Calculated properties

Formula; Case; Theory; Remark; Result
SiCl4 adsorbed on Si-terminated tetragonal MoSi2(112) precovered with 3.2 CH per nm²; 1.24 nm² cell; rev-vdW-DF2; this method missed its lab check on clean surfaces; "adsorption energy ΔE_ads (exothermic negative) -0.46 eV; change in adsorbate binding energy from the clean surface (positive = weakened, negative = strengthened) -0.06 eV"
SiH₃Cl on Ir(111) bearing a (2×2) quarter layer of O at fcc sites; coverage 0.98 per nm², intact; vdW-DF2; "not checked against measurements; at best metastable, as a reacted form is lower in r2SCAN+rVV10"; adsorbate binding energy Eb (more negative = stronger binding) -0.40 eV
NiCp(NO) adsorbed on Ni/Si-terminated NiSi(010) (axes b < a < c); -; optB88-vdW//rev-vdW-DF2; the same calculation in rev-vdW-DF2 missed its lab check; "adsorption energy ΔE_ads (exothermic negative) -2.93 eV; ΔEf (vs. Ni(s), CH₄(g), NH₃(g), H₂O(g), H₂(g)) 6.19 eV"
trisilylamine adsorbed on Si0.5Ge0.5(100)-(2×1), with one H on each dimer atom; coverage 0.82 per nm², intact; ωB97M-V//r²SCAN+rVV10; "not checked against measurements; one random arrangement of the alloy"; adsorbate binding energy Eb (more negative = stronger binding) -0.59 eV
atomic N adsorbed on amorphous SiO2 with 4.1 Si-CH3 per nm²; coverage 0.69 per nm²; ωB97M-V//r²SCAN+rVV10; "not checked against measurements; one small patch, and a learned potential made the glass; at best metastable, as a reacted form is lower in r2SCAN+rVV10; a bond of the surface opens"; "adsorbate binding energy Eb (more negative = stronger binding) -0.80 eV; ΔE_ads relative to ½ N₂(g) 4.21 eV"
CH₄ adsorbed on the fluorinated m-HfO₂(1̄11) surface with a surface F density of 18.3 nm⁻²; coverage 0.76 per nm², intact; r²SCAN+rVV10; "not checked against measurements; the surface is metastable, as it has a lower form"; adsorbate binding energy Eb (more negative = stronger binding) -0.19 eV
Sn(NMe2)4 adsorbed on a free monolayer of MoS2, with one top S in 16 missing; coverage 0.72 per nm², intact; ωB97M-V//r²SCAN+rVV10; not checked against measurements; adsorbate binding energy Eb (more negative = stronger binding) -0.95 eV
CO₂ adsorbed on the N-terminated (101̄1) surface of ε-TaN; -; rev-vdW-DF2; this method missed its lab check; "adsorption energy ΔE_ads (exothermic negative) -2.57 eV; ΔEf (vs. H₂O(g), CH₄(g), H₂(g)) -0.59 eV"
SiMe2(NMe2)2 adsorbed on β-Si3N4(0001) with 6.0 F and 6.0 NH per nm²; coverage 0.67 per nm², intact; rev-vdW-DF2//r²SCAN+rVV10; not checked against measurements; adsorbate binding energy Eb (more negative = stronger binding) -0.42 eV
Cl* on clean Ge(100) (asymmetric-dimer p(2×2) phase); coverage 0.78 per nm²; RPBE-D3//r²SCAN+rVV10; the same calculation in r2SCAN+rVV10 missed its lab check; "adsorbate binding energy Eb (more negative = stronger binding) -3.09 eV; ΔE_ads relative to ½ Cl₂(g) -1.79 eV"
BiMe3 adsorbed on bare Cu(111); coverage 1.14 per nm², intact; rev-vdW-DF2; the same calculation in r2SCAN+rVV10 missed its lab check; adsorbate binding energy Eb (more negative = stronger binding) -0.92 eV
HfCp2Me2 adsorbed on hydroxylated α-Al2O3(0001), with 15.3 bridging OH per nm²; coverage 0.73 per nm², intact; RPBE-D3//r²SCAN+rVV10; not checked against measurements; adsorbate binding energy Eb (more negative = stronger binding) -0.95 eV
SiCl₄ adsorption complex on clean Ni(111); coverage 1.20 per nm², intact; r²SCAN+rVV10; "this method missed its lab check; at best metastable, as a reacted form is lower in r2SCAN+rVV10"; adsorbate binding energy Eb (more negative = stronger binding) -0.57 eV
Hf(OMe)4 adsorbed on bare Mo(110); coverage 0.89 per nm², intact; r²SCAN+rVV10; "this method missed its lab check; counts from the monomer, though the vapour can be largely dimers"; adsorbate binding energy Eb (more negative = stronger binding) -3.31 eV
cyclo[CH₂CH₂CH₂CH₂CH₂CH₂CHCH]* on Rh(211); -; RPBE//rev-vdW-DF2; the same calculation in rev-vdW-DF2 missed its lab check; "adsorption energy ΔE_ads (exothermic negative) -0.79 eV; formation energy w.r.t. CH₄(g) + H₂(g) 7.27 eV"
SiMe2Cl2 adsorbed on hydroxylated anatase TiO2(001), with 4.7 terminal OH per nm²; coverage 0.78 per nm², intact; r²SCAN+rVV10; "not checked against measurements; the real surface's reconstruction is left out"; adsorbate binding energy Eb (more negative = stronger binding) -0.85 eV
C2H6 adsorbed on bare MgO(100); coverage 0.71 per nm², intact; r²SCAN+rVV10; -; adsorbate binding energy Eb (more negative = stronger binding) -0.25 eV
clean C54-TiSi₂(001) with adsorbed CH₃; coverage 0.64 per nm², intact; r²SCAN+rVV10; "not checked against measurements; the thin slab distorts; the surface is metastable, as it has a lower form"; adsorbate binding energy Eb (more negative = stronger binding) -2.20 eV
SiCl₄ adsorbed on the hydroxylated (1̄11) surface of monoclinic ZrO₂ carrying 2.3 terminal OH, 2.3 bridging OH and 2.3 H₂O per nm²; coverage 0.75 per nm², intact; HSE06-D3//r²SCAN+rVV10; "not checked against measurements; at best metastable, as a reacted form is lower in r2SCAN+rVV10; a bond of the surface opens"; adsorbate binding energy Eb (more negative = stronger binding) -1.72 eV
HCHO adsorbed on Si-terminated tetragonal WSi2(112); -; r²SCAN+rVV10//rev-vdW-DF2; the same calculation in rev-vdW-DF2 missed its lab check; "adsorption energy ΔE_ads (exothermic negative) -2.10 eV; ΔEf (vs. CH₄(g), H₂O(g), H₂(g)) 0.51 eV"
CH₄ adspecies on the Al termination of Al₃Ti(110); -; optB88-vdW//rev-vdW-DF2; the same calculation in rev-vdW-DF2 missed its lab check; adsorption energy ΔE_ads (exothermic negative) -0.16 eV
MoO₂Cl₂ adsorbate on Si(111) with a complete Si–H termination layer; coverage 0.87 per nm², intact; RPA+rSE@PBEsol//r²SCAN+rVV10; "not checked against measurements; at best metastable, as a reacted form is lower in r2SCAN+rVV10"; adsorbate binding energy Eb (more negative = stronger binding) -0.34 eV
O₃ at the OH-terminated 4H-SiC(0001) surface, one OH per topmost Si; coverage 1.02 per nm², intact; rev-vdW-DF2//r²SCAN+rVV10; "not checked against measurements; the gap nearly closes, so it's sensitive to the cell and method; an idealized termination"; adsorbate binding energy Eb (more negative = stronger binding) -0.22 eV
SiH2(NHtBu)2 adsorbed on bare TiN(100); coverage 0.56 per nm², intact; vdW-DF2; the same calculation in r2SCAN+rVV10 missed its lab check; adsorbate binding energy Eb (more negative = stronger binding) -1.39 eV